Computed values

| Crystal | Symmetry | Case | Functional | Remark | Result |
|---|---|---|---|---|---|
| MoOCl4* → MoOCl3* + Cl* on Mo(321) already carrying 10.8 × 10¹⁴ O adatoms/cm² | - | 1.11 nm² cell | harmonic transition-state theory on rev-vdW-DF2 | this method missed its lab check on clean surfaces' barriers; the barrier may be too high, as the path starts above the reactants' lowest state; the layer rearranges into a higher form than its reference, and a lower one may exist; may be too fast, as any rise to the separated fragments isn't counted | log10(s_r) at 300 °C, with s_r the reactive sticking coefficient without blocking by the layer 0.0 |
| amorphous Al2O3 with 7.2 OH per nm² | - | reaction O-H* + Mo(NMe2)4 → O-Mo(NMe2)3* + HNMe2 (Mo(NMe2)4 = tetrakis(dimethylamido)molybdenum) at a full inhibitor layer of acetylacetone (enol) (bound by Hacac + OH* → C5H7O2* + H2O; 3.6 per nm²), 1.11 nm² cell, gas at 10 Pa | transition-state theory on optB88-vdW//r²SCAN+rVV10 | not checked against measurements; a surface atom is drawn up, over an unknown barrier; an unconfirmed saddle; one patch of a glass that a learned potential made; the slab has a lower form; with estimated vibrations | log10 of the net rate per site in s⁻¹ at 150 °C, for this reaction in the absence of competing ones -31.2; log10 of the net rate per site in s⁻¹ at 250 °C, for this reaction in the absence of competing ones -26.3; log10 of the net rate per site in s⁻¹ at 350 °C, for this reaction in the absence of competing ones -22.9 |
| 4H-carborundum | - | P incorporated on the C sublattice adjacent to P incorporated on the Si sublattice, in its lowest form at each charge | r2SCAN meta-GGA | not checked against measurements | relaxation volume in charge state 0 11.1 Å3; slope of the defect formation energy versus biaxial strain in the (001) plane (tensile positive) for charge state 0 -301 meV/%; dE_f/dε for uniaxial stress ∥ [100] (ε > 0 in tension, q = 0, min. over orientations) -138 meV/%; highest slope of formation energy vs. tensile strain among defect orientations, uniaxial stress along [100], charge 0 -84 meV/% |
| gas-phase dissociative ionization e⁻ + Y(EtCp)2 → Y(EtCp) + EtCp⁺ + 2 e⁻ | - | - | PBE0-D3(BJ)//ωB97X-D3(BJ) | not checked against measurements; a ground state's spin is unsure | thermochemical threshold at 0 K 12.03 eV |
| bare Ru(0001) | - | MoCl5 adsorbed on a full inhibitor layer of bis(dimethylamino)dimethylsilane (bound by SiMe2(NMe2)2 → SiC6H17N2* + ½ H2; 1.9 per nm²), less one molecule per cell,, 1.57 nm² cell | optB88-vdW//r²SCAN+rVV10 | not checked against measurements | molecular E_ads, negative for exothermic adsorption -5.28 eV |
| aqueous Ga-O scission with HCl as the etching species (GaF2(H2O)-OGa(OH)2(H2O) cluster for Ga2O3) | - | 3 further explicit waters, etchant at 1 mol/L, its parts already together, a path on which the metal first binds the new group | ωB97M-V/C-PCM//B3LYP-D4 | this method missed its lab check; the change with temperature is unreliable; the metal has fewer neighbors than in many solids, so may react far more easily than its film; the metal may hold too few waters; ωB97M-V's barriers on metals are below measured ones; forms with a further bridge, which can be much lower, were left out | log10 of the per-bond transition state theory rate in s⁻¹ at 80 °C with 1 M preformed etchant complex 5.1 |
| the gas-phase dissociation WH2F4⁺ (rearranged) → WH2F3⁺ + F | - | - | ωB97M-V//ωB97X-D3(BJ) | not checked against measurements | energy change on dissociation at 0 K 4.70 eV |
| bond scission of WCl⁺ in vacuum leading to separated W⁺ and Cl | - | - | ωB97M-V//ωB97X-D3(BJ) | not checked against measurements; includes a large, rough spin-orbit shift | energy change on dissociation at 0 K 3.95 eV |
| Pd5AgP | P4/mmm | r2SCAN structure | r²SCAN + Boltzmann transport with a constant relaxation time | this method missed its lab check on Hall coefficients for a constant mean free path | ordinary R_H at 295 K (H ∥ a, low-field limit, negative if electron-like) -1.86 ×10⁻¹⁰ m³/C; weak-field ordinary Hall constant at 295 K for a c-axis field (positive if hole-like) -1.55 ×10⁻¹⁰ m³/C; 295 K ordinary Hall coeff. (low field, avg. over directions, − for electrons, + for holes) -1.76 ×10⁻¹⁰ m³/C |
| zinc-blende gallium(III) antimonide | F-43m, #216 | As interstitial defect | DD-RSH-CAM | an unsure finite-size correction; a lower state may be missing; a charge may not be stable; this method missed its lab check on levels | ZPL position for electron capture by a center of charge 0 0.52 eV; reorganisation energy λ for electron capture by a centre of charge 0 0.15 eV; avg. phonon energy (e⁻ capture at q = 0) 20 meV; Huang–Rhys factor S (lower bound, electron capture, q = 0) 7.5; classical barrier for nonradiative electron capture in the 0 charge state 0.22 eV; emission maximum assuming radiative electron capture by a center of charge 0 0.37 eV |
| Σ5 (310)[001] symmetric tilt grain boundary in rock-salt HfN | - | - | r2SCAN meta-GGA | a lower structure may exist | r_max of interstitial sites (site centre to nearest nucleus) 2.25 Å |
| α-AlF3 (01-12) surface with one additional AlF3 unit on it | - | ligand transfer F* + HBr → Br* + HF, which hands Br to the added Al atom (originally bonded to 5 F), 1.92 nm² cell | rev-vdW-DF2//r²SCAN+rVV10 | r2SCAN+rVV10 missed its lab check on barriers; the barrier may be largely the molecule's release from another site | E_a from the adsorbed state 1.45 eV; transition state energy with respect to the separated reactants 0.62 eV; reverse activation energy from the adsorbed products 0.46 eV |
| Si-N bond breaking by HF(aq) plus H3O⁺(aq) in SiCN modeled as a Si(CH3)2(NH2)-NHSiH3 cluster | - | 3 further explicit waters, etchant at 1 mol/L, its parts already together, associative path | ωB97M-V/SMD//B3LYP-D4 | this method missed its lab check; ωB97M-V's Si-N barriers are far below those from measured etch rates | gas-phase electronic energy component of the Gibbs free energy of activation at 25 °C 27.2 kJ mol⁻¹; implicit-solvent correction to the activation free energy at 25 °C -7.1 kJ mol⁻¹; ΔZPE‡ at 25 °C 1.3 kJ mol⁻¹; thermal enthalpy term ΔH‡_therm of the Gibbs energy of activation at 25 °C -5.1 kJ mol⁻¹; entropy correction (-TΔS) to the Gibbs activation energy at 25 °C 10.9 kJ mol⁻¹ |
| bixbyite diindium trioxide | Ia-3, #206 | C incorporated on the O sublattice adjacent to Mo incorporated on the In sublattice, charge +1, C1 symmetry, local vibrational mode: the only one, mainly a stretch of Mo-C | r2SCAN meta-GGA | its lab check passed, but had no case like this | mode frequency (harmonic) 995 1/cm; harmonic vibrational wavenumber after ¹²C → ¹³C isotopic substitution of the defect's C 960 1/cm |
| electron-attachment-induced fragmentation of vapor-phase AlHCl2 into AlCl2⁻ and neutral H | - | - | r²SCAN-D4//ωB97X-D3(BJ) | not checked against measurements | thermochemical threshold at 0 K 1.30 eV |
| BiPd | P6_3/mmc, #194 | - | r²SCAN with spin–orbit coupling | not checked against measurements | product of bulk resistivity and electron mean free path for current along a, with constant mean free path 11.7 ×10⁻¹⁶ Ω m²; ρ₀λ product along c (constant mean free path approximation) 14.4 ×10⁻¹⁶ Ω m²; ρλ averaged over directions at constant λ 12.5 ×10⁻¹⁶ Ω m² |
| F-terminated β-Ga2O3(010) (11.6 F/nm²) | - | reaction Ga(CH3CN)* + 3 F* → Ga vacancy + GaF3(CH3CN)(g) at a top Ga atom (originally bonded to 3 F and 2 O), 1.37 nm² cell | ωB97M-V//r²SCAN+rVV10 | not checked against measurements; the surface is metastable, as it has a lower form | desorption energy of the volatile etch product 5.19 eV |
| NiSi | Pnma | Mg on Si's site | LAK + defect scattering theory | not checked against measurements | isotropic average of the dilute-limit defect resistivity per at.% 6.39 μΩ cm per at.% |
| gas-phase dissociation SiEt(OMe)2 → SiEt(OMe) + OCH3 | - | - | r²SCAN-D4//ωB97X-D3(BJ) | not checked against measurements | BDE at 0 K 3.42 eV |
| isolated Mo adatom at the A step of stepped Cu(111) (square microfacet) | - | - | GGA-PBEsol | the same calculation in r2SCAN+rVV10 missed its lab check on barriers; the adatom is metastable, as it's lower once it enters or rearranges the surface | upper-terrace diffusion barrier (hopping) 0.050 eV; diffusion barrier for hopping along the lower step edge 0.328 eV; step-descent barrier by hopping, from the upper step edge 0.765 eV; excess energy of the hop-down transition state over the terrace-hop transition state 0.743 eV; downhill exchange barrier at the step, from the upper edge 0.179 eV; E_ES (exchange), descent saddle relative to terrace saddle 0.157 eV |
| B19 RhMo | - | (011) top surface, current in that plane and perpendicular to [100], single crystal with fully diffuse surfaces | PBEsol + a Boltzmann size-effect model | not checked against measurements; its bulk resistivity comes from a calculation that missed its lab check; the lattice has imaginary phonons at 295 K in one or more functionals | electrical resistivity as a 5 nm thin film at 295 K 17.9 μΩ·cm; electrical resistivity as a 10 nm thin film at 295 K 14.4 μΩ·cm; electrical resistivity as a 20 nm thin film at 295 K 12.5 μΩ·cm |
| the gas-phase reaction MoCp2 + Si(NH2)4 → MoH(NHSi(NH2)3)Cp2 | - | second reactant: a molecular model of an amino group; surface modeled: silicon nitride | ωB97M-V//ωB97X-D3(BJ) | - | ratio of the Eckart tunneling-corrected to the uncorrected rate constant at 100 °C (highest TS, singlet pathway) 3.7; ratio of the Eckart tunneling-corrected to the uncorrected rate constant at 200 °C (highest TS, singlet pathway) 2.1; ratio of the Eckart tunneling-corrected to the uncorrected rate constant at 300 °C (highest TS, singlet pathway) 1.6; ratio of the Eckart tunneling-corrected to the uncorrected rate constant at 400 °C (highest TS, singlet pathway) 1.4 |
| gas-phase reaction BiH2(OiPr) → BiH + iPrOH | - | - | CCSD(T)//PBE0-D3(BJ) | not checked against measurements; the products need a change of spin | ΔH‡_298K for a single step 142.0 kJ mol⁻¹ |
| cubic BAs | F-43m | interstitial Cr, neutral | PBEsol (partly with r²SCAN force constants) + T-matrix and Boltzmann transport | the same calculation in r2SCAN missed its lab check; from a small supercell, whose images affect the defect strongly | threshold defect concentration (10% decrease in lattice thermal conductivity κ_lat, 300 K) 3.1e+17 cm^-3; threshold defect concentration (50% decrease in lattice thermal conductivity κ_lat, 300 K) 3.4e+18 cm^-3 |